Calculated properties

At the r2SCAN level, the (011) Zn4Ti3Mg surface (space group Pmmm) (top layer half a layer of MgZn, then TiZn) shows a workfunction of 3.93 eV.
At the r2SCAN level, the (101) InMgSc6 surface (space group P4/mmm) (top layer half a layer of ScMg, then 2 Sc) shows a workfunction of 3.11 eV.
According to r2SCAN+rVV10, the (10-1) surface of Zr2TiTe6 (space group C2/m) (ending in Te over Zr) has a workfunction of 5.09 eV.
At the r2SCAN level, the (10-11) surface of Nb4VS8 (space group P63/mmc) (ending in half a plane of S over V, 2 S, 2 S and 4 Nb) shows a workfunction of 5.31 eV.
According to r2SCAN, the (100) VLaOSe2 surface (space group C2/m) (top layer Se, then Se and 2 V) has a workfunction of 5.33 eV.
According to r2SCAN, the (0001) SnPdY surface (space group P-62m) (top layer Pd2Sn3, then Y3Pd) has a workfunction of 4.67 eV.
At the r2SCAN level, the (10-10) surface of 4H-BaRuO3 (space group P63/mmc) (ending in half a plane of Ba2O2 over 2 O) shows a workfunction of 2.71 eV.
At the r2SCAN level, the (110) surface of Fe8Pt (space group I4/mmm) (ending in 3 Fe over 3 Fe) shows a workfunction of 4.78 eV.
According to r2SCAN, the (100) cubic Laves phase Al2Lu surface (top layer half a layer of Lu, then 2 Al) has a workfunction of 3.49 eV.
According to r2SCAN, the (10-11) surface of CaNi3 (space group R-3m) (ending in half a plane of Ca over Ni) has a workfunction of 2.87 eV.
According to r2SCAN, the (110) cubic Laves phase Ni2Sc surface (top layer Ni, then ScNi) has a workfunction of 4.17 eV.
At the r2SCAN level, the (0001) Ag5Ba surface (space group P6/mmm) (top layer BaAg2, then 3 Ag) shows a workfunction of 2.92 eV.
At the r2SCAN level, the (210) surface of Cu2ZnSnS4 (space group Pmn21) (ending in Cu2ZnSnS4 over Cu2ZnSnS4) shows a workfunction of 5.42 eV. In experiments on Cu2ZnSnS4 (I-4), the work function is 4.68 eV (single crystal, slight residual surface contamination, XPS).
According to r2SCAN, the (001) tetravanadium heptoxide surface (space group P-1) (top layer O, then VO) has a workfunction of 4.32 eV.
According to r2SCAN, the (001) Ni4LaSi surface (space group Cmmm) (top layer Ni2Si, then LaNi2) has a workfunction of 4.96 eV.
At the r2SCAN level, the (100) RhTi5Sb2 surface (space group I4/mcm) (top layer Ti, then Sb) shows a workfunction of 4.17 eV.